Formula	Case	Theory	Bond distance R(C–O) [Å]	Bond distance R(C–W) [Å]	Vertical offset Δz from the highest non-H atom of the pre-adsorption surface [Å]
hydroxylated (-111) face of monoclinic-phase ZrO2 bearing 4.5 bridging OH groups per square nanometer	C atom (bonded to O and W; one of 6 alike) of intact adsorbed W(CO)6, coverage 0.75 per nm²	r2SCAN+rVV10	1.14	2.05	2.5